formula	symmetry	case	method	remark	result
Sc2Zr3TiNb2C8	C2/m	-	DFT-PBEsol	-	formation energy -0.76 eV per atom
MoZrTi₂Se₆S₂	C2	-	r2SCAN+rVV10	-	volume 22.1 Å³ per atom
YTaN2	Pnma	-	PET-MAD-S 1.6 (machine-learned potential)	-	lowest optical phonon at the zone centre (negative if imaginary) 99.30 cm⁻¹
Fe₁₂Sc	I4/mmm	iron-site ruthenium (Ru_Fe) (site 3 of 3), 1 in 24	DFT (r2SCAN)	doubtful: it includes the strain energy of another functional's geometry	substitution energy -0.18 eV
CsB2TaO6	Pmn21	Ga substituting for B, 12.5% Ga	DFT-PBEsol	doubtful: the cell isn't fully relaxed	calculated widest gap near the Fermi level 3.682 eV; calculated gap between filled and empty levels 3.682 eV
In₄N₃P	P3m1	neutral phosphorus monovacancy (V_P), 32-atom cell	hybrid DFT (HSE06)	-	density of states within about 0.4 eV of the Fermi level 0.093 states/eV per atom
FeAuZn	P4/nmm	-	r2SCAN+rVV10	-	density of states within about 0.2 eV of the Fermi level 0.451 states/eV per atom; spin polarisation near the Fermi level -37.65 %; largest spin moment on one atom 2.834 μB
Mo2Co3Si4	Imm2	(010) surface, 17.3 Å film	DFT (r2SCAN)	-	work function 4.60 eV
Zr₂NaAsTe₂	R3̄m	-	PET-OMat-S (machine-learned potential)	-	formation energy -1.06 eV per atom
Ta₃AsP₂	P6̄m2	phosphorus-site bismuth (Bi_P), 1 in 8	DFT-PBEsol	-	substitution energy 4.29 eV
(010)-oriented CuLaO₃ surface	Pbcm	6.3 Å film	DFT-PBEsol	-	ionization potential 4.73 eV
(100)-oriented AlPd₂Y₂ surface	P4/mbm	11.1 Å film	r2SCAN+SOC	-	calculated band gap 0.00 eV
Ta2Mo5	I4/mmm	(001) surface, 11.1 Å film	DFT-PBEsol	-	density of states within about 0.2 eV of the Fermi level 1.386 states/eV per atom
In₂La₆CO	Fm3̄m	indium-site scandium (Sc_In), 1 in 8	hybrid DFT (HSE06)	doubtful	substitution energy 2.79 eV
(101̄0)-oriented CuMgAs surface	P6₃mc	7.1 Å film	BEEF-vdW	-	ionization potential 4.53 eV
(001)-oriented IrTi₂Ge₂ surface	C2/m	8.4 Å film	TM	-	density of states within about 0.2 eV of the Fermi level 0.614 states/eV per atom
Hf₂BC₃	Imm2	-	DFT (r2SCAN)	doubtful: the cell and its end members may not have kept one structure	energy of mixing from HfB2 and HfC2 in the P6/mmm structure 66.02 meV/atom
AlBNP	Pmc21	neutral Al vacancy, 64-atom cell, from the pure elements	hybrid DFT (HSE06)	doubtful: it includes the strain energy of another functional's geometry	formation energy 4.97 eV
Pt₃Ti₄ZrSi₈	Pm	platinum-site cobalt (Co_Pt) (site 2 of 3), 1 in 6	SG4	-	density of states within about 0.4 eV of the Fermi level 0.599 states/eV per atom
Ag₈Mg₄CaSr	P4/mmm	-	DFT (r2SCAN)	-	volume 20.8 Å³ per atom
In2SeS	Pmn21	sheet, 2 layers	rVV10	-	calculated smallest direct gap 0.951 eV
Pb₅SnS₃Te₃	Cm	-	MGGAC	-	onset of strong absorption (10 per μm) 1.816 eV; reflectance at 589 nm 45.17 %; refractive index at 589 nm 4.874; extinction coefficient at 589 nm 1.028; refractive index at 193 nm 1.127; extinction coefficient at 193 nm 1.901
In8As3Sb5	R3m	neutral In vacancy (site 6 of 8), 48-atom cell, from the pure elements	r2SCAN+D3(BJ)-ATM	doubtful: it includes the strain energy of another functional's geometry	formation energy 2.75 eV
(101)-oriented ZnAu₂At₄ surface	I4̄2m	17.1 Å film	TASK	-	calculated smallest direct gap 1.516 eV